Calculated properties

TaRhPtCu (space group I-4m2) was studied in r2SCAN, where its electronic density of states N(EF) with SO coupling equals 0.38 per eV per atom and its cohesive energy per atom with spin-orbit coupling (SOC) equals 6.05 eV per atom.

Within r2SCAN, Ba3Pd2Sn7 (space group Cmmm) is found to have an electronic density of states N(EF) with SO coupling of 0.53 per eV per atom.

Within r2SCAN, Tm2Au (space group Pnma) is found to have an electronic density of states N(EF) with SO coupling of 0.70 per eV per atom.

Ni5Rh5Ir2 (space group C2/m) was studied in r2SCAN, where its electronic density of states N(EF) with SO coupling equals 1.31 per eV per atom and its cohesive energy per atom with spin-orbit coupling (SOC) equals 5.13 eV per atom.

Within r2SCAN, CaIr2Si2 (space group I4/mmm) is found to have an electronic density of states N(EF) with SO coupling of 0.26 per eV per atom and a cohesive energy per atom with spin-orbit coupling (SOC) of 5.83 eV per atom.

Y3MgCuAu2In2 (space group Amm2) was studied in r2SCAN, where its electronic density of states N(EF) with SO coupling equals 0.56 per eV per atom.

Within r2SCAN, Pd5CuSn2 (space group Pbam) is found to have an electronic density of states N(EF) with SO coupling of 0.42 per eV per atom.

IrPtP (space group P2_1/c) was studied in r2SCAN, where its electronic density of states N(EF) with SO coupling equals 0.29 per eV per atom and its cohesive energy per atom with spin-orbit coupling (SOC) equals 5.38 eV per atom.

Within r2SCAN, Y3NiHg2In3 (space group P-62m) is found to have an electronic density of states N(EF) with SO coupling of 0.41 per eV per atom.

Within r2SCAN, Ir2InSi2 (space group I4/mmm) is found to have an electronic density of states N(EF) with SO coupling of 0.28 per eV per atom.

Within r2SCAN, HfMnGa (space group Amm2) is found to have an electronic density of states N(EF) with SO coupling of 0.59 per eV per atom.

Within r2SCAN, Ca2CuAu3Ge4 (space group P-4m2) is found to have an electronic density of states N(EF) with SO coupling of 0.34 per eV per atom.

Within r2SCAN, HfNbB4 (space group Immm) is found to have an electronic density of states N(EF) with SO coupling of 0.23 per eV per atom and a cohesive energy per atom with spin-orbit coupling (SOC) of 7.10 eV per atom.

Within r2SCAN, Pt2InSb (space group Pbcm) is found to have an electronic density of states N(EF) with SO coupling of 0.38 per eV per atom.

Within r2SCAN+rVV10, Y5Bi2 (space group C2/c) is found to have an electronic density of states N(EF) with SO coupling of 0.52 per eV per atom.

ZrTa2 (space group Fd-3m) was studied in r2SCAN, where its electronic density of states N(EF) with SO coupling equals 1.84 per eV per atom and its cohesive energy per atom with spin-orbit coupling (SOC) equals 6.79 eV per atom.

Sc3Au4Zn2In2 (space group P-3m1) was studied in r2SCAN, where its electronic density of states N(EF) with SO coupling equals 0.53 per eV per atom.

UIrGe2 (space group Immm) was studied in r2SCAN, where its electronic density of states N(EF) with SO coupling equals 0.63 per eV per atom.

Ni3Ir3Ga2 (space group Pmmm) was studied in r2SCAN, where its electronic density of states N(EF) with SO coupling equals 0.60 per eV per atom.

ScRh4Sn2 (space group R-3m) was studied in r2SCAN, where its electronic density of states N(EF) with SO coupling equals 0.26 per eV per atom.

Am6HfO12 (space group R-3) was studied in r2SCAN, where its electronic density of states N(EF) with SO coupling equals 0.64 per eV per atom.

beta-AuSe was studied in r2SCAN, where its electronic density of states N(EF) with SO coupling equals 0.12 per eV per atom.

Within r2SCAN, LaAuSi3 (space group P2/m) is found to have an electronic density of states N(EF) with SO coupling of 0.23 per eV per atom.

Sc2HfZrO (space group P4/mmm) was studied in r2SCAN, where its electronic density of states N(EF) with SO coupling equals 0.85 per eV per atom and its cohesive energy per atom with spin-orbit coupling (SOC) equals 5.69 eV per atom.